rev-vdW-DF2 predicts that fluorine-assisted abstraction NH3* + F* → NH2* + HF* on Mo(321) precovered with 7.2 F per nm² (simulation cell of 1.11 nm² in the surface plane) (remark: this method missed its lab check on clean surfaces' barriers; an adsorbed state may be short-lived) has a reverse activation barrier from the separately adsorbed products of 0.39 eV.